We ran ωB97M-V//ωB97X-D3(BJ) on the gas-phase dissociation Hf(NMe2)3(O2CH)⁻ → Hf(NMe2)2(O2CH) + NMe2⁻ (remark: not checked against measurements; the ion is at best metastable) and found that its dissociation energy D_0 is 3.61 eV.
We ran r²SCAN on the magnesium-nitrogen pair (Mg_Al–N_O) in rhombohedral perovskite LaAlO₃ (in its lowest form at each charge) (remark: rough, as the host's stress is far from linear; not checked against measurements) and found that its d(E_T − E_V)/dp, +3/+2 level is -2 meV/GPa and its pressure dependence of the (+3/+2) level depth below E_C, d(E_C − E_T)/dP is -4 meV/GPa.
We ran binary-encounter-Bethe (BEB) theory on Hartree-Fock orbitals with an ωB97M-V threshold on gaseous RuO3F2 (name: difluorotrioxoruthenium) (remark: not checked against measurements; its ionization threshold is unsure; spin-contaminated) and found that its electron-impact TICS at 15 eV is 0.0737 Å².
When the scandium-vacancy pair (Sc_Al–V_Al) in w-AlN (charge -1, spin 1, about Cs symmetry, nucleus: Sc with 5 N at 1.96 to 2.73 Å, part of the defect, 4.32 Å from the atom with the most spin) is calculated with DD-PBE0 on HSE06 geometries (remark: transition-metal guests' couplings missed their lab check), the isotropic ⁴⁵Sc hyperfine coupling constant A_iso is -1.63 MHz and the b(⁴⁵Sc) (where A_∥ = a + 2b) is 0.61 MHz.
When the etch step (*N)2Si(OH)2 + H2O(g) → (*N)Si(OH)3 + *NH (H2O breaking the Si-N back bond, with a neighbouring group of the surface as the proton's relay; once the site has reacted with 1 H2O) on amorphous Si₃N₄ slab bearing 4.3 NH₂ and 4.3 NH per square nanometer of surface (at the Si that starts bonded to O at 1.65, O at 1.66, N at 1.74 and N at 1.74 Å, whose 1.74 Å bond breaks, 1.16 nm² cell) is calculated with r2SCAN+rVV10 (remark: one patch of a glass that a learned potential made; one site of one small amorphous model; the surface is metastable, as it has a lower form), the ZPE correction to E_a (adsorbed state → TS) is -0.10 eV, the zero-point energy difference, transition state minus isolated reactants is 0.00 eV and the ΔE_ZPE of adsorption into the pre-reaction state is 0.1 eV.
We ran r2SCAN on r2SCAN+rVV10 geometries on a surface Hf atom (bonded to 6 O; 1.7 Å below the adsorbate-free surface's top heavy atom; one of 3 alike) beside reacted SiH2 (turned into H3OSi (with OH from the slab, on O)) on amorphous HfO2 with 6.7 OH per nm² (coverage 0.84 per nm²) (remark: one small patch, and a learned potential made the glass; other products may be lower) and found that its net Bader charge of the hafnium atom in the ground state is 2.09 e and its range of initial-state Hf 4f7/2 core-level shifts among like atoms (max − min) is 0.07 eV.
When the reaction PFO* → PF* + O* on Co(0001) is calculated with rev-vdW-DF2, the TS O···P distance (bond cleavage) is 2.00 Å, the ν‡ (magnitude of the imaginary frequency, fixed slab) is 308 cm⁻¹, the net Bader charge of the adsorbate at the transition state is -0.80 e and the E_ZPE(TS) − E_ZPE(IS) is -0.04 eV.
When a slab of Pca2_1 Hf₀.₅Zr₀.₅O₂(111) in contact on both sides with the (111) surface of short-circuited platinum electrodes (6 cation planes thick, ordered alloy, fcc Pt strained to fit the film, abrupt single-domain model, polarization counted from cubic fluorite, with 1/2 N added for each outermost cation at its top interface, polarized toward the top interface, at the interface that the polarization points toward) is calculated with r2SCAN+rVV10 (remark: not checked against measurements; an electrode reconstructed), the signed distance from the film's outermost cation plane to its outermost oxygen atom (outward positive) is 0.98 Å.
We ran LAK on r2SCAN geometries on an O atom (neighbours Ga at 1.83 Å (which has 4 O), Ga at 1.85 Å (4 O), In at 2.27 Å (6 O); H at 2.21 Å; 2.22 Å from the defect) at interstitial H (charge -1; as H on metal; nearest metals Ga at 1.5 Å, Ga at 2.5 Å, Ga at 2.7 Å, In at 2.9 Å and In at 3.2 Å) in amorphous In-Ga-Zn-O (In:Ga:Zn = 2:3:1) (remark: such values missed their lab check; a learned potential made the glass; usually not the lowest form at this charge) and found that its ¹⁷O QCC (C_Q) is 6.99 MHz and its quadrupolar asymmetry parameter η_Q is 0.47.
When SiH₃SiHSiH₃(ads) on Si-terminated t-MoSi₂(112) (F precoverage = 14.5 nm⁻²) (1.24 nm² cell) is calculated with rev-vdW-DF2 (remark: the surface itself rearranges; the layer rearranges into a higher form than its reference, and a lower one may exist; the layer has a lower arrangement that the search missed; may include a further rebuilding of the surface), the shortest bond from adsorbate Si to surface Si is 2.41 Å, the longest Si-H bond length in the adsorbate is 1.52 Å and the longest intra-adsorbate Si-Si bond length is 2.36 Å.
When vacancy-assisted potassium migration in Ni₃Si (#221) (on Ni's site, paired with a vacancy of Ni) is calculated with r²SCAN (remark: not checked against measurements; the host rearranges differently round the pair and the lone vacancy; in the lowest pair an atom of Si has filled the Ni vacancy and left its own site empty), the vacancy–solute binding energy, positive for attraction is 2.01 eV.
We ran r2SCAN+rVV10 on a surface Ta atom (bonded to 2 H and 10 Ta; level with the adsorbate-free surface's top heavy atom; one of 3 alike) beside reacted trisilylamine (split into H3NSi3 (on Ta) and 6 × H (on Ta)) on clean Ta(110) surface (coverage 0.81 per nm²) (remark: other products may be lower) and found that its length of the shortest tantalum–hydrogen bond is 2.01 Å, its longest Ta–H bond length is 2.03 Å, its lower end of the Ta–Ta bond-length range is 2.81 Å and its largest bonded Ta–Ta distance is 3.31 Å.
We ran HSE06 on r2SCAN geometries on bulk InP (F-43m) in which Al substitutes for 6.25% of the In (N_Al = 1.2×10²¹ cm⁻³) (periodic array of neutral dopants, at the undoped r2SCAN+rVV10 lattice, no spin-orbit coupling) (remark: not checked against measurements) and found that its electron–dopant scattering potential (rms matrix element × cell volume) for states 1.07 Å⁻¹ apart and 0.81 eV from the band edge is 11 eV Å³.
We ran LAK on r2SCAN geometries on a metal with a share of the trapped electrons at interstitial H (charge -1; with two electrons trapped on metals) in amorphous In-Ga-Zn-O (In:Ga:Zn = 2:2:1) (remark: such values missed their lab check, which had only other elements; a learned potential made the glass; some sites may ionize in a larger cell; some sites aren't minima in HSE06; some sites include a lasting rearrangement of the glass; most sites are probably less stable than at charge +1) and found that its site-averaged magnitude of C_Q for ¹¹⁵In (40 sites with In in that position) is 273 MHz, its ¹¹⁵In C_Q magnitude (min. of 40 In sites) is 106 MHz, its magnitude of the ¹¹⁵In NQCC C_Q, highest of 40 In-occupied sites is 481 MHz, its 1σ spread in the magnitude of C_Q(¹¹⁵In) across 40 In sites is 85 MHz and its mean magnitude of the ¹¹⁵In quadrupolar coupling constant C_Q over the 19 sites coordinated by 4 O is 277 MHz.
We ran ωB97M-V//r2SCAN+rVV10 on C2H4 adsorbed on a free monolayer of h-BN (coverage 0.74 per nm², intact) (remark: not checked against measurements) and found that its electronic adsorption energy ΔE_ads, exothermic negative is -0.22 eV.
When the germanium-fluorine pair (Ge_Zr–Fᵢ) in m-ZrO₂ (charge 0, spin 1/2, about C1 symmetry, nucleus: O with 1 O at 2.07 Å and 3 Zr at 2.10 to 2.16 Å, 2.07 Å from the atom with the most spin) is calculated with HSE06 (remark: a lower, rearranged state exists), the ¹⁷O A_iso is -53.2 MHz, the anisotropic part b of the ¹⁷O hyperfine interaction (A∥ = a_iso + 2b) is -60.6 MHz, the C_Q(¹⁷O) is -3.99 MHz, the electric field gradient asymmetry parameter is 0.31, the Voronoi spin population of the atom is 0.360 electrons and the s-orbital spin population in the atom's PAW sphere is 0.009 electrons.
We ran r2SCAN+rVV10 on rev-vdW-DF2 geometries on an ordered monolayer of the amine C8H19N (R-NH2 → RNH2*, R = octyl) on bare Ni(111) surface (4.81 molecules per nm², 1 per cell) (remark: not checked against measurements) and found that its energy of reaction per attached molecule starting from the unfunctionalised substrate and the gas (negative if downhill) is -1.51 eV and its work function of the bare surface is 5.00 eV.
We ran r²SCAN on the C-Cl pair (interstitial C and Cl off-centre on a vacant Ru site) in Ru (#194) (96-site supercell) (remark: not checked against measurements; may include binding to the vacancy beside Cl; the interaction reaches far, so further shells and periodic images may matter; only an order of magnitude, with no vibrational entropy) and found that its equilibrium log₁₀[c_pair/(c_1 c_2)] in dilute solution at 100 °C (c_1 and c_2 for unpaired atoms, all concentrations per host atom) is 8.2 and its equilibrium log₁₀[c_pair/(c_1 c_2)] in dilute solution at 400 °C (c_1 and c_2 for unpaired atoms, all concentrations per host atom) is 4.8.
We ran rev-vdW-DF2 on Al(dmap)I2 adsorbed on Al/Cu-terminated θ-CuAl2(101) (dmap: 1-dimethylamino-2-propoxide) (remark: some starts fell apart, so it may be short-lived) and found that its change in zero-point vibrational energy (ZPVE) upon adsorption is -0.01 eV, its Bader net charge Q_ads is -0.52 e, its adsorbate-induced work function change, one adsorbate per 1.88 nm² is -0.52 eV and its highest harmonic vibrational frequency of the adsorbate is 3031 cm⁻¹.
We ran HSE06 ΔSCF on r2SCAN+rVV10 geometries on a surface Ga atom (bonded to 3 N, and to O of the adsorbate; 0.1 Å above the adsorbate-free surface's top heavy atom) beside reacted RuO4 (split into O3Ru (on Ga and N) and O (on Ga)) on pristine GaN(101̄0) (coverage 1.01 per nm²) (remark: its lab check passed, but had no case like this; other products may be lower; less sure, as electrons probably drifted into a level that the hole pulls down) and found that its gallium 2p3/2 core-electron binding energy shift (ΔCEBE) from the same level in the substrate is 0.97 eV.
When atomic I adsorbed on Si-terminated NbSi2(10-12) precovered with 6.5 Br per nm² (1.53 nm² cell) is calculated with rev-vdW-DF2 (remark: the surface itself rearranges), the Bader net charge Q_ads is -0.36 e, the ΔΦ (after minus before adsorption) is 0.10 eV and the highest harmonic vibrational frequency of the adsorbate is 126 cm⁻¹.
We ran HSE06 on an H atom in an interstitial position near the boundary between monoclinic ZrO₂(001) and amorphous SiO₂ (1.5 Å into the amorphous SiO2 from interface 1, bonded to 1 O at charge +1, bonded to 1 Si at charge -1, Fermi level at the VBM of monoclinic ZrO2, against H2 molecules) (remark: one site in one model; includes a wider rearrangement of the stack; not converged with the cell's size; its depth differs with its charge; not checked against measurements) and found that its defect formation energy in charge state +1 is -4.09 eV.
We ran LAK on r2SCAN geometries on a Ga atom (bonded to 4 O; 3.44 Å from the defect) at interstitial H (charge +1; as a hydroxyl; nearest metals Ga at 2.4 Å, In at 2.5 Å, In at 2.5 Å, Zn at 2.7 Å and Ga at 2.9 Å) in amorphous In-Ga-Zn-O (In:Ga:Zn = 1:3:2) (remark: such values missed their lab check; a learned potential made the glass) and found that its ⁷¹Ga quadrupolar coupling constant C_Q is -11.9 MHz.
When the reaction H2S(g) → SH* + H* (dissociative adsorption; SH goes to the In atom and H to the P atom) at two top atoms that face each other across a trough (bare In and bare P) on clean InP(110) (1.47 nm² cell) is calculated with HSE06-D3(BJ)//r2SCAN+rVV10 (remark: r2SCAN+rVV10 missed its lab check on barriers), the activation energy from the adsorbed state is 0.25 eV, the ΔE‡ relative to separated reactants is -0.72 eV and the barrier ΔE‡ to the back reaction is 0.31 eV.
We ran HSE06 ΔSCF on r2SCAN geometries on a Zn atom (with a share of the trapped electrons; neighbours O at 1.98, 2.06 and 2.09 Å; nearest metal Zn at 2.60 Å; 1.67 Å from the defect) at an O vacancy (charge 0; the missing O was bonded to 1 In and 3 Zn; nearest metals Zn at 1.7 Å, Zn at 1.7 Å, Zn at 1.7 Å, In at 2.5 Å and In at 3.4 Å) in non-crystalline In-Zn oxide of metal composition In:Zn = 1:5 (remark: not checked against measurements; a learned potential made the glass) and found that its XPS chemical shift ΔE_b of the Zn 2p level relative to its mean in the defect-free film is 0.04 eV.
We ran harmonic transition-state theory on RPBE//rev-vdW-DF2 on the decomposition of surface-bound HCOOH to surface-bound HCOO and H on Ir(111) with 7.8 coadsorbed Cl atoms per nm² (1.03 nm² cell) (remark: the search may have missed a lower arrangement of the layer) and found that its 200 °C forward rate constant, log10(k/s⁻¹) is -8.0, its 300 °C forward rate constant, log10(k/s⁻¹) is -4.7, its 400 °C forward rate constant, log10(k/s⁻¹) is -2.5, its 300 °C reverse rate constant per site at unit coverages, log10(k/s⁻¹) is 7.0 and its log10 of the reactive sticking coefficient at 300 °C, neglecting site blocking by the layer is -21.0.
When an O atom (bonded to 3 In and 1 Ga; 2.79 Å from the defect) at an O vacancy holding two H (charge 0; as two H on metals; the missing O was bonded to 2 In and 1 Ga; nearest metals Ga at 1.9 Å, In at 2.0 Å, In at 2.1 Å, In at 3.4 Å and In at 3.8 Å) in non-crystalline In-Ga oxide of metal composition In:Ga = 2:1 is calculated with HSE06 on r2SCAN geometries (remark: such values missed their lab check; a learned potential made the glass; the structure isn't a minimum in HSE06; includes a lasting rearrangement of the glass; the sign means little, as η is near 1), the ¹⁷O QCC (C_Q) is -3.07 MHz.
We ran LDA on an α-In2Se3-type monolayer of In2SSe2 (Se-In-S-In-Se from the bottom) (in a form with sixfold metals and the middle anion off-centre, on the polar form's lattice) (remark: not checked against measurements) and found that its energy difference ΔE with respect to the polar phase is 36.87 meV per 5-atom cell.
When F in-diffusion at Co/Si-terminated CoSi(100) (1.3 F atoms/nm², from its most stable site up to 2.15 Å deep to that 2.15 to 4.3 Å deep) is calculated with BEEF-vdW on rescaled rev-vdW-DF2 geometries (remark: not checked against measurements; the saddle leads to a state with a displaced host atom; not the effective barrier, as the route passes a lower minimum that would trap the atom), the energy of the saddle point relative to the starting site, without zero-point energy is 0.69 eV.
When an O atom (bonded to 3 In and 1 Zn; 3.35 Å from the defect) at an O vacancy (charge 0; the missing O was bonded to 1 In and 2 Ga; nearest metals Ga at 1.5 Å, In at 1.9 Å, Ga at 2.2 Å, Ga at 3.4 Å and Ga at 3.5 Å) in amorphous In-Ga-Zn-O (In:Ga:Zn = 3:2:1) is calculated with r²SCAN (remark: not checked against measurements; a learned potential made the glass; with the core hole its sign may differ), the initial-state ΔBE(O 1s) vs. the O mean in the defect-free film is 0.31 eV and the initial-state ΔBE(O 1s) vs. the same atom without the defect is -0.10 eV.
When an ordered monolayer of the silanetriol C7H10O3Si (O-H* + R-Si(OH)3 → O-Si(OH)2R* + H2O, R = benzyl) on 4H-SiC(0001) with one OH on every top-layer Si atom (4.07 molecules per nm², 2 per cell) is calculated with BEEF-vdW on rev-vdW-DF2 geometries (remark: not checked against measurements; on the hexagonally stacked one of this polytype's two terraces; the silanes aren't cross-linked), the energy of reaction per attached molecule starting from the unfunctionalised substrate and the gas (negative if downhill) is -0.16 eV.
We ran rev-vdW-DF2 with HSE06 band edges on antimony at the aluminum position (Sb_Al) in Ga₇AlAs₈ (#216) (an ordered alloy, with the pure elements as reservoirs) (remark: not checked against measurements) and found that its defect formation enthalpy with the Fermi energy at midgap is 2.72 eV and its ground-state defect charge for E_F − E_V = E_g/2 is 1 e.